DFT results

Ag3Pt in Pm-3m, No. 221, Al dopant on a Pt site, on 1 of 8 sublattice sites
functional: DFT-PBEsol
ΔE_sub: -0.8 eV